Calculated properties

We ran optB88-vdW//rev-vdW-DF2 on the reaction Al(CH3CH(CH3)O)(N(CH3)2)* → Al(CH3CH(CH3)O)* + N(CH3)2* on Al-terminated Al3Ti(110) (remark: the same calculation in rev-vdW-DF2 missed its lab check) and found that its forward activation barrier from the adsorbed reactant is 1.11 eV.
When one HF molecule in amorphous SiCN:H with a hydrogen content of 21 at.% (simulation cell Si46N32C26H28) (most stable location in one simulation box, center-to-nearest-atom distance in undisturbed glass: 2.07 Å, shortest contact: H···N 1.44 Å) is calculated with PBE0-D3(BJ) on r²SCAN+rVV10 geometries (remark: not checked against measurements; the glass is a bond-switching model; for the intact gas, which may also react with the glass), the solution energy (relative to the free gas, negative if bound) is -0.84 eV.
We ran transition-state theory on r²SCAN+rVV10 on the reaction N2(g) → N2* (addition to dangling bonds; one N atom bonds to each site) at two neighbouring top atoms (bare Si and bare Si) on 4H-SiC(0001) with all other sites capped by H (in-plane supercell area 0.98 nm²) (remark: this method missed its lab check on barriers; a spin crossing wasn't calculated; its electronic state is in doubt) and found that its log rate (base 10, s⁻¹ per free site) with the gas at 1 Torr as the initial state, at 1100 °C is 3.5, its log rate (base 10, s⁻¹ per free site) with the gas at 1 Torr as the initial state, at 1350 °C is 3.6 and its log rate (base 10, s⁻¹ per free site) with the gas at 1 Torr as the initial state, at 1600 °C is 3.7.
When the gas-phase dissociation HfCp2(OMe)2⁻ → HfCp(OMe)2⁻ + Cp is calculated with ωB97M-V//ωB97X-D3(BJ) (remark: not checked against measurements; more diffuse functions might bind the anion more; the ion is at best metastable), the E_diss at 0 K is 3.31 eV.